BLYP gives Pb$_2$TiSnO$_6$ in Fm$\bar{3}$m, No. 225 (+2% strain along [110], no Poisson relaxation) a strain energy of 2.582 meV/atom and a uniaxial stress σ (positive in tension) of 2.981 GPa.